Computed values

- C vacancy near the interface of nitridated SiO2 with the polar faces of 4H-SiC, 6.4 Å into the 4H-SiC from interface 1, the Si face, (0001), of 4H-SiC against nitrided SiO2, at a site bonded to 4 Si: r2SCAN (remark: one site in one model; shallow levels aren't counted) thermodynamically stable charge state with E_F at the 4H-SiC valence band maximum 2 e, stable charge state at the CBM of 4H-SiC -2 e